Simulation summary

NbSbO4 (Pna21) | r2SCAN meta-GGA (remark: signs depend on the cell's orientation) | piezoelectric charge coefficient d15: 9.2 pC/N | piezoelectric charge coefficient d24: -46.9 pC/N | piezoelectric charge coefficient d31: -1.1 pC/N | piezoelectric charge coefficient d32: -89.7 pC/N | piezoelectric charge coefficient d33: 38.9 pC/N
βII-Li2ZnSiO4 | r2SCAN meta-GGA (remark: signs depend on the cell's orientation) | piezoelectric charge coefficient d15: 6.2 pC/N | piezoelectric charge coefficient d24: 6.4 pC/N | piezoelectric charge coefficient d31: 2.5 pC/N | piezoelectric charge coefficient d32: 4.0 pC/N | piezoelectric charge coefficient d33: -6.6 pC/N
monoclinic Pr3Si2O7Cl3 (P21) | r2SCAN meta-GGA (remark: signs depend on the cell's orientation) | piezoelectric charge coefficient d34: -7.3 pC/N | piezoelectric charge coefficient d36: -3.1 pC/N
orthorhombic CoMnO4 (Pmc21) | r²SCAN+U+rVV10 and HSE06 (remark: signs depend on the cell's orientation) | piezoelectric charge coefficient d15: 6.5 pC/N | piezoelectric charge coefficient d24: 7.1 pC/N | piezoelectric charge coefficient d31: 0.1 pC/N | piezoelectric charge coefficient d32: 0.1 pC/N | piezoelectric charge coefficient d33: -0.5 pC/N
monoclinic YTiO3 (Cc) | r²SCAN+U and HSE06 (remark: signs depend on the cell's orientation) | piezoelectric charge coefficient d31: -0.2 pC/N | piezoelectric charge coefficient d32: 0.9 pC/N | piezoelectric charge coefficient d33: -0.3 pC/N | piezoelectric charge coefficient d35: -0.5 pC/N
trigonal LaAlMoO6 (P312) | r2SCAN meta-GGA (remark: signs depend on the cell's orientation) | piezoelectric charge coefficient d14: -27.1 pC/N | piezoelectric charge coefficient d22: -5.3 pC/N
hexagonal BaMnO3 (P63cm) | r²SCAN+U and HSE06 (remark: signs depend on the cell's orientation) | piezoelectric charge coefficient d15: -2.0 pC/N | piezoelectric charge coefficient d31: -1.5 pC/N | piezoelectric charge coefficient d33: -7.4 pC/N
KZn2(BO3)Br2 (R32) | r2SCAN meta-GGA (remark: signs depend on the cell's orientation) | piezoelectric charge coefficient d11: -2.5 pC/N | piezoelectric charge coefficient d14: 4.3 pC/N
monoclinic Zn4SiS6 (Cc) | r2SCAN meta-GGA (remark: signs depend on the cell's orientation) | piezoelectric charge coefficient d11: -1.5 pC/N | piezoelectric charge coefficient d12: 0.1 pC/N | piezoelectric charge coefficient d13: 1.0 pC/N | piezoelectric charge coefficient d15: -1.5 pC/N | piezoelectric charge coefficient d24: -2.3 pC/N | piezoelectric charge coefficient d26: 2.7 pC/N
monoclinic BaGaAlO4 (C2) | r2SCAN meta-GGA (remark: signs depend on the cell's orientation) | piezoelectric charge coefficient d14: -4.4 pC/N | piezoelectric charge coefficient d16: -15.3 pC/N | piezoelectric charge coefficient d21: 1.7 pC/N | piezoelectric charge coefficient d22: -10.1 pC/N | piezoelectric charge coefficient d23: 2.4 pC/N | piezoelectric charge coefficient d25: -6.8 pC/N
tetragonal AgAlSiS4 (I-4) | r2SCAN meta-GGA (remark: signs depend on the cell's orientation) | piezoelectric charge coefficient d14: -6.0 pC/N | piezoelectric charge coefficient d15: -5.2 pC/N | piezoelectric charge coefficient d31: 0.0 pC/N | piezoelectric charge coefficient d36: -9.0 pC/N
tetragonal MgP2 (P43212) | r2SCAN meta-GGA (remark: signs depend on the cell's orientation) | piezoelectric charge coefficient d14: 0.5 pC/N
trigonal BaNiTeO6 (P312) | r²SCAN+U (remark: signs depend on the cell's orientation) | piezoelectric charge coefficient d14: -7.5 pC/N | piezoelectric charge coefficient d22: -4.1 pC/N
orthorhombic La2TeO6 (P212121) | r2SCAN meta-GGA (remark: signs depend on the cell's orientation) | piezoelectric charge coefficient d14: 1.4 pC/N | piezoelectric charge coefficient d25: 6.4 pC/N | piezoelectric charge coefficient d36: 1.1 pC/N
orthorhombic Al5Sb3Te3 (Pmm2) | r²SCAN+rVV10 and r²SCAN (remark: signs depend on the cell's orientation) | piezoelectric charge coefficient d15: -3.2 pC/N | piezoelectric charge coefficient d24: -4.2 pC/N | piezoelectric charge coefficient d31: -0.9 pC/N | piezoelectric charge coefficient d32: -0.3 pC/N | piezoelectric charge coefficient d33: -0.3 pC/N
Ba3NbO6 (P1) | r²SCAN and HSE06 (remark: signs depend on the cell's orientation) | piezoelectric charge coefficient d31: 1.5 pC/N | piezoelectric charge coefficient d32: -0.1 pC/N | piezoelectric charge coefficient d33: -2.3 pC/N | piezoelectric charge coefficient d34: -3.2 pC/N | piezoelectric charge coefficient d35: 2.3 pC/N | piezoelectric charge coefficient d36: 1.5 pC/N